Simulation summary

## aluminium arsenide, (110)-oriented film, around 12 angstroms thick, outermost arsenic swapped out for phosphorus
rSCAN results
electron affinity: 4.33 eV